| Formula | Symmetry | Case | Theory | Remark | N↑ − N↓ in the atom's Voronoi cell [electrons] |
|---|---|---|---|---|---|
| zinc-blende SiGe | F-43m | interstitial W, an ordered alloy, charge +1, spin 1/2, about C3v symmetry, nucleus: Si with 4 Ge at 2.40 to 2.51 Å and 1 W at 2.44 Å, 2.44 Å from the atom with the most spin, mean of 3 alike | DD-PBE0 on HSE06 geometries | sensitive to the k-mesh | 0.021 |